First-principles data

With r2SCAN, we obtain for 2H-CuAlO2 (P63/mmc) (-3.6% biaxial strain in the (11-20) plane) an energy relative to the unstrained structure of 43.81 meV/atom and a mean biaxial stress (tension positive) of -20.78 GPa.
Calculations on ordered Al$_{0.5}$Ga$_{0.5}$N (R3m, No. 160) (-1.6% biaxial strain in the (0001) plane) with PBEsol yield an energy relative to the unstrained structure of 8.362 meV/atom and a mean biaxial stress (tension positive) of -7.854 GPa.
With PBEsol, we obtain for rhombohedral AlLaO$_3$ (+2.4% biaxial strain in the (10-10) plane, other dimensions held) an energy relative to the unstrained structure of 15.09 meV/atom and a mean biaxial stress (tension positive) of 9.640 GPa.
With PBEsol, we obtain for 4H-SZn (+6.75% shear strain between [1-100] and [11-20]) an energy relative to the unstrained structure of 9.199 meV/atom and a τ of 2.270 GPa.
Calculations on MgZnS2 (P3m1) (+3% uniaxial strain along [1-100]) with r2SCAN yield an energy relative to the unstrained structure of 4.336 meV/atom and an axial stress under uniaxial loading (tensile positive) of 2.222 GPa.
Calculations on two-layer pseudowollastonite (CaO$_3$Si) (C2/c, No. 15) (+2% biaxial strain in the (001) plane) with MACE-MPA-0 (machine-learned potential) yield an energy relative to the unstrained structure of 3.470 meV/atom and a mean biaxial stress (tension positive) of 1.971 GPa.
Calculations on In3AlSe6 (R3) (-1.5% biaxial strain in the (0001) plane) with r2SCAN+SOC yield an energy relative to the unstrained structure of 4.878 meV/atom and a mean biaxial stress (tension positive) of -2.184 GPa.
Calculations on TiSiO4 (F-43m) (+1.5% biaxial strain in the (001) plane) with PBEsol yield an energy relative to the unstrained structure of 2.324 meV/atom and a mean biaxial stress (tension positive) of 1.275 GPa.
With PET-OMat-S (machine-learned potential), we obtain for ordered Mg$_{0.5}$Zn$_{0.5}$Te (R3m, No. 160) (+0.75% biaxial strain in the (0001) plane) an energy relative to the unstrained structure of 0.783 meV/atom and a mean biaxial stress (tension positive) of 0.512 GPa.
With PET-OMAD-S (machine-learned potential), we obtain for Ta3Sn (Pm-3n) (-1.5% uniaxial strain along [111]) an energy relative to the unstrained structure of 1.352 meV/atom and an axial stress under uniaxial loading (tensile positive) of -1.672 GPa.
Calculations on ordered Cs$_{0.25}$K$_{0.25}$Rb$_{0.5}$MgP (I4mm, No. 107) (+2% biaxial strain in the (100) plane) with PBEsol yield an energy relative to the unstrained structure of 3.802 meV/atom and a mean biaxial stress (tension positive) of 1.092 GPa.
With PBEsol+D3, we obtain for ClFILa (R3m, No. 160) (-1.5% biaxial strain in the (0001) plane) an energy relative to the unstrained structure of 5.054 meV/atom and a mean biaxial stress (tension positive) of -2.125 GPa.
With r2SCAN+rVV10, we obtain for CaMg$_5$Se$_6$ (C2/m, No. 12) (+1% biaxial strain in the (100) plane, other dimensions held) an energy relative to the unstrained structure of 2.049 meV/atom and a mean biaxial stress (tension positive) of 1.514 GPa.
With PBEsol+D3, we obtain for Cd2Zn4SeS5 (P1) (+2% uniaxial strain along [001]) an energy relative to the unstrained structure of 1.839 meV/atom and an axial stress under uniaxial loading (tensile positive) of 1.466 GPa.
With PET-OMAD-S (machine-learned potential), we obtain for hexagonal delafossite CuO$_2$Sc (+2.25% shear strain between [0001] and [11-20]) an energy relative to the unstrained structure of 0.187 meV/atom and a τ of 0.323 GPa.
Calculations on CdZn3Se3Te (Cm) (+1.5% uniaxial strain along [001]) with r2SCAN yield an energy relative to the unstrained structure of 1.074 meV/atom and an axial stress under uniaxial loading (tensile positive) of 0.896 GPa.